DFT results

Formula & Space group & Functional & Remark & Calculated band gap E$_g$ [eV] \\
\hline
rhombohedral Na$_4$AgPu$_3$S$_8$ & R$\bar{3}$m, rhombohedral & HSE & - & 0.4 \\
orthorhombic Zr$_2$GeSi & Amm2, orthorhombic & HSE & - & 0.0 \\
Nb12ZnGa3 & Pmmm & r²SCAN & - & 0.0 \\
tetragonal iron palladium & P4/nmm, tetragonal & HSE & - & 0.0 \\
La4Cu3In & Pmm2 & r²SCAN & - & 0.0 \\
monoclinic LuTa$_3$O$_9$ & P2$_1$/m, monoclinic & GW (G0W0@r2SCAN) & - & 5.3 \\
N3S3F3 & R-3 & HSE & - & 5.5 \\
monoclinic Sr$_2$BiSbO$_6$ & P2$_1$/c, monoclinic & r²SCAN & - & 2.6 \\
tetragonal EuCuTeF & P4/nmm, tetragonal & HSE & - & 2.2 \\
tetragonal K$_2$BaAm$_2$O$_7$ & I4/mmm, tetragonal & HSE & - & 2.9 \\
orthorhombic Tb$_4$SiBr$_6$ & Pbam, orthorhombic & r2SCAN+rVV10 & 4f levels left out & 0.0 \\
Sr2CaPaO6 & P21/c & HSE & - & 0.2 \\